Cd5Se3Te4Zn2 in R3m, No. 160 by PET-OMAD-S (machine-learned potential) → volume 29.8 Å³ per atom
Al2NiSc in Cmcm, No. 63, uniaxial strain ε = +1.2% along [100] by DFT-PBEsol → reflectance at 589 nm 56.02 %, refractive index at 589 nm 2.917, extinction coefficient at 589 nm 3.345, refractive index at 193 nm 1.185, extinction coefficient at 193 nm 2.431